Simulation summary

Gd2Ti4O11 (#15), at T = 600 K by DFT-r2SCAN -> lattice thermal conductivity along the a axis 1.6 W/(m·K), b-direction phonon thermal conductivity kph 2.3 W/(m·K), lattice thermal conductivity along the c axis 2.0 W/(m·K)
NaBa4Ru3O12 (P63mc) by DFT-r2SCAN -> lattice vibrational free energy at 50 K 57 meV/atom, lattice vibrational free energy at 100 K 54 meV/atom, lattice vibrational free energy at 200 K 41 meV/atom, lattice vibrational free energy at 298 K 21 meV/atom, lattice vibrational free energy at 600 K -81 meV/atom, lattice vibrational free energy at 1000 K -273 meV/atom
alpha-aluminum oxyhydroxide, conduction electrons by r²SCAN + spin-orbit coupling -> Seebeck coefficient (1e+18 cm⁻³ doping, 900 K) -522 μV K⁻¹, Seebeck coefficient (1e+19 cm⁻³ doping, 900 K) -326 μV K⁻¹, Seebeck coefficient (1e+20 cm⁻³ doping, 900 K) -146 μV K⁻¹
K2SrP4O12 (#82) by DFT-r2SCAN -> K phonon band center 111 cm^-1, Sr phonon band center 142 cm^-1, P phonon band center 633 cm^-1, O phonon band center 518 cm^-1
ZnPtF6 (#148) by DFT-r2SCAN -> lattice vibrational free energy at 50 K 55 meV/atom, lattice vibrational free energy at 100 K 53 meV/atom, lattice vibrational free energy at 200 K 41 meV/atom, lattice vibrational free energy at 298 K 21 meV/atom, lattice vibrational free energy at 600 K -80 meV/atom, lattice vibrational free energy at 1000 K -270 meV/atom
La3CrWO6S3 (#176) by DFT-r2SCAN -> root-mean-square displacement of La along one axis at 0 K 0.034 Å, root-mean-square displacement of Cr along one axis at 0 K 0.040 Å, root-mean-square displacement of W along one axis at 0 K 0.027 Å, root-mean-square displacement of O along one axis at 0 K 0.056 Å, root-mean-square displacement of S along one axis at 0 K 0.049 Å
SrCa2As2 (#164), at T = 300 K by r²SCAN+rVV10 -> median mean free path of heat-carrying phonons 26 nm, median phonon group velocity (heat-carrying modes) 2.5 km/s, median heat-carrier lifetime 9.1 ps
Gd3GaO6 (#36) by DFT-r2SCAN -> pressure derivative of the highest mode frequency 3.5 cm-1/GPa, γi of the highest-frequency mode 0.77, lowest mode Grüneisen constant from 50 cm-1 upwards 0.3, bulk modulus 144 GPa
NaTa3N5 (#63) by r²SCAN + spin-orbit coupling (remark: The undoped crystal's own electrons and holes change the coefficient by 10 μV/K or more up to 10²¹ per cm³ at 300 K, up to 10²¹ at 600 K and up to 10²¹ at 900 K, and the second set's often at heavier doping and lower temperature too. Those values hang on the overlap, and on giving electrons and holes the same relaxation time. r2SCAN can close a real gap. HSE06 gives these bands no gap) -> intrinsic c-axis conductivity normalised by the relaxation time τ at 300 K 110 ×10¹⁸ per Ω m s, intrinsic c-axis conductivity normalised by the relaxation time τ at 600 K 110 ×10¹⁸ per Ω m s, intrinsic c-axis conductivity normalised by the relaxation time τ at 900 K 100 ×10¹⁸ per Ω m s
LuAuSi (#187), valence-band holes by HSE06 + spin-orbit coupling -> Seebeck coefficient (1e+18 cm⁻³ doping, 300 K) -9 μV K⁻¹, Seebeck coefficient (1e+19 cm⁻³ doping, 300 K) -9 μV K⁻¹, Seebeck coefficient (1e+20 cm⁻³ doping, 300 K) -6 μV K⁻¹, Seebeck coefficient (1e+21 cm⁻³ doping, 300 K) 0 μV K⁻¹
IrSbS (#29) by DFT-r2SCAN (remark: signs depend on the cell's orientation) -> EO coefficient r23 0.60 pm/V, EO coefficient r42 0.44 pm/V, EO coefficient r51 0.12 pm/V, EO coefficient r13 0.11 pm/V, EO coefficient r33 0.06 pm/V
Zn3TeS2 (#9), at T = 300 K by DFT-r2SCAN -> frequency at which the normalised accumulated lattice thermal conductivity reaches 50% 43 cm^-1, frequency at which the normalised accumulated lattice thermal conductivity reaches 90% 64 cm^-1
Sr7CaPt2O12 (R32) by DFT-r2SCAN -> highest polar LO phonon frequency 597 cm^-1
fergusonite terbium niobate, at T = 300 K by DFT-r2SCAN -> median mean free path of heat-carrying phonons 19 nm, median phonon group velocity (heat-carrying modes) 2.9 km/s, median heat-carrier lifetime 5.6 ps
ZnBe3O4 (#121) by DFT-r2SCAN -> electronic contribution to the dielectric constant 3.25, ε_ionic 4.72, RI 1.80, birefringence 0.004, reflectance in the transparent region below the gap 0.082, electronic polarizability 6.49 Å³ per formula unit
YPt2B2C (I4/mmm) by PBEsol + spin-orbit coupling -> phonon cutoff energy 170 meV